Tl2ScNpSe4 (space group P2/m) | r2SCAN+rVV10 | hole effective mass along b 0.27 mₑ | hole effective mass along the a axis 8.0 mₑ